{"compound": "V5AuC2", "space_group": "Immm", "method": "r2SCAN+SOC", "density of states within about 0.2 eV of the Fermi level [states/eV per atom]": 0.613}
{"compound": "SrLi2Se2", "space_group": "I41/amd", "method": "revPBE0", "computed smallest direct gap [eV]": 4.084}
{"compound": "CsBaP", "space_group": "F-43m", "method": "DFT (LDA)", "remark": "without LO-TO splitting", "top optical phonon [cm-1]": 177}
{"compound": "BaOsF6", "space_group": "R-3m", "system": "under 5 GPa pressure", "method": "hybrid DFT (HSE06)", "computed band gap [eV]": 2.15}
{"compound": "WMo2Se4Te2", "space_group": "P3m1", "system": "+1.2% strain applied along the [11-20] axis", "method": "HSE06+D3", "volume [Å³/atom]": 22.4}
{"compound": "VAu3", "space_group": "P63/mmc", "method": "DFT (PBEsol)", "remark": "not the ground state", "elastic constant C13 [GPa]": 126.7, "elastic constant C33 [GPa]": 248.5, "elastic constant C44 [GPa]": 44.34, "largest spin moment on one atom [μB]": 2.168, "Poisson's ratio (Hill average)": 0.391, "longitudinal speed of sound in a polycrystal [km/s]": 3.642}
{"compound": "SbMnSe5", "space_group": "P21/m", "method": "r2SCAN+rVV10", "density of states within about 0.4 eV of the Fermi level [states/eV per atom]": 0.361, "spin polarisation near the Fermi level [%]": 20.59, "largest spin moment on one atom [μB]": 3.589}
{"compound": "ilmenite-type LiNbO3", "method": "PBEsol+DMFT", "computed band gap [eV]": 5.12, "measured": "LiNbO3 (trigonal, R3c): band gap = 4.2 eV (single crystal)"}
{"compound": "C16H11ClO", "space_group": "P1", "method": "r2SCAN+rVV10+SOC", "hole mass (harmonic mean over directions) [m_e]": 2.488}
{"compound": "Zr6Cr", "space_group": "R-3", "method": "DFT (r2SCAN)", "density of states within about 0.2 eV of the Fermi level [states/eV per atom]": 1.200}
{"compound": "MgFe2Pd9", "space_group": "I4/mmm", "system": "I4/mmm order with 56% unlike pairs", "method": "DFT (PBEsol)", "computed band gap [eV]": 0.00}
{"compound": "Sc3UCo6Ge2", "space_group": "P3m1", "system": "+3% (0001) biaxial strain", "method": "DFT (r2SCAN)", "density of states within about 0.4 eV of the Fermi level [states/eV per atom]": 0.894, "energy relative to the unstrained cell [meV/atom]": 20.19, "mean in-plane stress, positive in tension [GPa]": 7.246}
{"compound": "Cd3Zn8", "space_group": "C2/m", "method": "PET-OMat-S (machine-learned potential)", "remark": "without LO-TO splitting", "top optical phonon [cm-1]": 176}
{"compound": "SrCa3Cu4", "space_group": "P3m1", "method": "optB88-vdW", "computed band gap [eV]": 0.00}
{"compound": "WMo3TiC5", "space_group": "Amm2", "system": "keeping the WMo3CrC5 lattice", "method": "DFT (PBEsol)", "density of states within about 0.2 eV of the Fermi level [states/eV per atom]": 0.461}
{"compound": "Sr2CuO2I", "space_group": "R-3m", "system": "-1.6% biaxial strain in the (0001) plane", "method": "GW (G0W0@r2SCAN)", "computed smallest direct gap [eV]": 3.821}
{"compound": "Fe2Ru9Pd", "space_group": "P4/mmm", "method": "DFT (PBEsol)", "net moment [μB/atom]": 0.10}
{"compound": "ordered In1.5Al0.5O3", "space_group": "Cmc21", "method": "MACE-MPA-0 (machine-learned potential)", "volume [Å³/atom]": 12.6}
{"compound": "TiMo3", "space_group": "Fm-3m", "method": "BEEF-vdW", "volume [Å³/atom]": 15.8}
{"compound": "Sn3Ge2Si7", "space_group": "Cm", "system": "-1.2% strain applied along the [001] axis", "method": "DFT (PBEsol)", "density of states within about 0.4 eV of the Fermi level [states/eV per atom]": 0.107, "energy relative to the unstrained cell [meV/atom]": 0.715, "uniaxial stress, positive in tension [GPa]": -0.892}
{"compound": "TlCuO", "space_group": "P21/m", "method": "WC", "remark": "doubtful: it includes the strain energy of another functional's geometry", "energy of formation [eV/atom]": -0.39}
{"compound": "YMnFeSi2", "space_group": "F222", "system": "F222 ordered phase", "method": "PET-OMat-S (machine-learned potential)", "energy of formation [eV/atom]": -0.66}
{"compound": "Ni4AuSn5", "space_group": "P4/mmm", "method": "DFT (PBEsol)", "remark": "doubtful", "density of states within about 0.2 eV of the Fermi level [states/eV per atom]": 0.584}
{"compound": "GdY3Al4O12", "space_group": "Pm", "system": "keeping the GdY3Sc4O12 lattice", "method": "HISS", "computed band gap [eV]": 7.12}
{"compound": "Sc3Au2Zn2Ge2", "space_group": "Cm", "method": "vdW-DF3-opt2", "density of states within about 0.2 eV of the Fermi level [states/eV per atom]": 0.599}
{"compound": "Zr3GeO8", "space_group": "I-42m", "system": "-1.6% strain applied along the [001] axis", "method": "rigid-ion Morse (force field)", "energy relative to the unstrained cell [meV/atom]": 3.824, "uniaxial stress, positive in tension [GPa]": -7.044}
{"compound": "CsNaI2O6", "space_group": "Pm", "method": "hybrid DFT (HSE06)", "onset of strong absorption (10 per μm) [eV]": 5.035, "reflectance at 589 nm [%]": 7.486, "refractive index at 589 nm": 1.753, "extinction coefficient at 589 nm": 0.000, "refractive index at 193 nm": 1.955, "extinction coefficient at 193 nm": 0.671}
{"compound": "PbCu2SiTe4", "space_group": "I222", "method": "DFT (PBEsol)", "reflectance at 589 nm [%]": 49.09, "refractive index at 589 nm": 4.354, "extinction coefficient at 589 nm": 2.354, "refractive index at 193 nm": 1.201, "extinction coefficient at 193 nm": 2.068}
{"compound": "C14H12CoN2O10", "space_group": "P-1", "method": "LC-ωPBE", "net moment [μB/atom]": 0.08}
{"compound": "ordered In0.75Al0.25As", "space_group": "P1", "method": "MACE-MPA-0 (machine-learned potential)", "volume [Å³/atom]": 28.0}
{"compound": "IrPd2Ge4", "space_group": "P-1", "method": "PET-MAD-S 1.6 (machine-learned potential)", "lowest optical phonon at the zone centre (negative if imaginary) [cm⁻¹]": 83.65}
{"compound": "Fe2Co5Ni5", "space_group": "C2/m", "system": "+0.5% (010) biaxial strain", "method": "PET-OMat-S (machine-learned potential)", "energy relative to the unstrained cell [meV/atom]": 0.405, "mean in-plane stress, positive in tension [GPa]": 1.130}